* hexagonal Na3P (space group P63/mmc): HSEsol computed smallest direct gap 1.096 eV
* Y2CS (space group P6_3/mmc): HSE06 computed smallest direct gap 0.977 eV
* PtSnS (space group Pca2_1): HSE06 computed smallest direct gap 1.244 eV
* KAg2VO4(100) slab (space group I-42m), 14.5 Å thin film: mBEEF computed smallest direct gap 1.630 eV
* BaN6(010) slab (space group P2_1/m), 4.3 Å thin film: HSE06 computed smallest direct gap 4.784 eV
* RaF2(110) slab (space group Fm-3m), 9.0 Å thin film: HSEsol computed smallest direct gap 6.938 eV
* Cu2InAlS4(100) slab (space group I-42m), 10.8 Å thin film: HSE06 computed smallest direct gap 1.826 eV
* Fr2GeAs2 (space group Ibam): HISS computed smallest direct gap 1.778 eV, hole effective mass m_h* harmonically averaged over directions 0.918 m_e